Simulation summary

Calculations on the (11$\bar{2}$0)-plane 180° domain wall of wz-ZnS (armchair 180° wall, a-lattice strained biaxially by -4%, ⊥ P$_{s}$) with r²SCAN+rVV10 (remark: not checked against measurements) yield a domain wall formation energy (DWE) of 272.3 mJ/m², a domain-wall migration barrier per unit area of 182.3 mJ/m², an electric field at which the barrier to whole-wall motion vanishes at 0 K of 28 MV/cm and a change in polarization across the domain wall of 144.7 μC/cm².

With PBEsol on r²SCAN+rVV10 geometries, we obtain for the (11$\bar{2}$0)-plane 180° domain wall of wz-Al$_{0.500}$Mg$_{0.250}$Zr$_{0.250}$N (armchair 180° wall, one random site decoration, 240 sites) (remark: not checked against measurements; the walls aren't all flat) a domain wall formation energy (DWE) of 159 mJ/m² and an average barrier to domain-wall displacement by one step with the wall constrained to stay planar of 93 mJ/m².

Calculations on the (11$\bar{2}$0)-plane 180° domain wall of wz-MgTe (armchair 180° wall, a-lattice strained biaxially by +3%, ⊥ P$_{s}$) with HSE06 on r²SCAN+rVV10 geometries (remark: not checked against measurements) yield a domain wall formation energy (DWE) of 55 mJ/m² and a domain-wall migration barrier per unit area of 65.0 mJ/m².

With LDA on r²SCAN+rVV10 geometries, we obtain for the (10$\bar{1}$0)-plane 180° domain wall of wz-GaN (IDB* zigzag inversion domain boundary, +4% biaxial strain perpendicular to the c axis) (remark: not checked against measurements) a domain wall formation energy (DWE) of 270.9 mJ/m² and a domain-wall migration barrier per unit area of 418.9 mJ/m².

Calculations on the (11$\bar{2}$0)-plane 180° domain wall of wz-Al$_{0.917}$Lu$_{0.083}$N (armchair 180° wall, one random site decoration, 240 sites) with PBEsol on r²SCAN+rVV10 geometries (remark: not checked against measurements) yield a domain wall formation energy (DWE) of 253 mJ/m² and an average barrier to domain-wall displacement by one step with the wall constrained to stay planar of 254 mJ/m².

Calculations on the (11$\bar{2}$0)-plane 180° domain wall of wz-Al$_{0.750}$Mg$_{0.125}$Zr$_{0.125}$N (armchair 180° wall, one random site decoration, 240 sites) with HSE06 on r²SCAN+rVV10 geometries (remark: not checked against measurements) yield a domain wall formation energy (DWE) of 246 mJ/m² and an average barrier to domain-wall displacement by one step with the wall constrained to stay planar of 183 mJ/m².

Calculations on the 180° domain wall on (31-40) in wurtzite LiI (an IDB* with a kink every 3½ cells, whose step moves those kinks) with r²SCAN+rVV10 (remark: not checked against measurements) yield a domain wall formation energy (DWE) of 31.2 mJ/m², a domain-wall migration barrier per unit area of 15.6 mJ/m², an electric field at which the barrier to whole-wall motion vanishes at 0 K of 15 MV/cm and a change in polarization across the domain wall of 44.7 μC/cm².

Calculations on the (10$\bar{1}$0)-plane 180° domain wall of wz-AlP (IDB*-type zigzag inversion domain boundary) with RPA@r²SCAN on r²SCAN+rVV10 geometries (remark: not checked against measurements; in a short cell, with convergence untested) yield a domain wall formation energy (DWE) of 218 mJ/m² and a domain-wall migration barrier per unit area of 468.0 mJ/m².

Calculations on the (21$\bar{3}$0)-plane 180° domain wall of wz-Al$_{0.750}$Sc$_{0.250}$N (kinked IDB*, kink spacing 2½ cells, migrating by kink motion, single random configuration of 216 sites) with HSE06 on r²SCAN+rVV10 geometries (remark: not checked against measurements) yield a domain wall formation energy (DWE) of 225 mJ/m².

Calculations on the 180° DW on (100) in tetragonal PbTiO$_{3}$ (biaxially strained by -2% in the plane perpendicular to the polarization) with HSE06 on r²SCAN+rVV10 geometries (remark: not checked against measurements) yield a domain wall formation energy (DWE) of 336.2 mJ/m².

Calculations on the 180° ferroelectric domain wall parallel to (100) in the polar orthorhombic (Pca2_1) phase of ZrO$_{2}$ (tetragonal distortion pattern preserved, polar layers aligned, strain perpendicular to the polar axis of -1.5% along a and 0% along b) with r2SCAN (remark: not checked against measurements) yield a domain wall formation energy (DWE) of 187.2 mJ/m², an E$_{m}$ of the whole wall for one step, with O retained in its cation tetrahedron of 58.2 mJ/m² and a polarization change across the domain wall, O staying in its cation tetrahedron of 108.4 μC/cm².

With r2SCAN, we obtain for the 180° domain wall on (010) in polar orthorhombic (Pca21) HfO2 (with the tetragonal pattern reversed and the polar layers shifted by half a cell, at +2% biaxial strain across the polar axis) (remark: not checked against measurements) a domain wall formation energy (DWE) of 322.6 mJ/m², an E$_{m}$ of the whole wall for one step, with O retained in its cation tetrahedron of 245.2 mJ/m² and a polarization change across the domain wall, O staying in its cation tetrahedron of 87.5 μC/cm².